GaAs0.5Sb0.5/AlAs on In0.375Al0.625As(001)
functional: HSE06 + spin-orbit coupling
conduction-band offset (AlAs minus GaAs<sub>0.5</sub>Sb<sub>0.5</sub>): 0.0229 eV
valence-band offset (GaAs<sub>0.5</sub>Sb<sub>0.5</sub> minus AlAs): 0.928 eV
calculated band gap E<sub>g</sub> of GaAs<sub>0.5</sub>Sb<sub>0.5</sub>: 0.788 eV
calculated band gap E<sub>g</sub> of AlAs: 1.74 eV